Computed values

Calculations on the (010) surface of BaSeO3 in P21/m (8.5 Å film) with PBE yield an EA of 2.39 eV.
With LDA, we obtain for Zr2AlC MAX phase in P6_3/mmc, No. 194 an enthalpy of formation of -0.71 eV atom⁻¹.